DFT results

ScCo2 (P63/mmc) | r2SCAN | reflectance at a wavelength of 450 nm 58 % | reflectance at a wavelength of 550 nm 60 % | reflectance at a wavelength of 633 nm 61 % | reflectance at a wavelength of 650 nm 60 %
europium bismuth niobium oxide (Eu2BiNbO6) (C2/m, no. 12) | r2SCAN | size of the spin moment per europium atom with spin-orbit interaction included 6.60 μB | total spin magnetic moment with spin-orbit coupling 13.86 μB per formula unit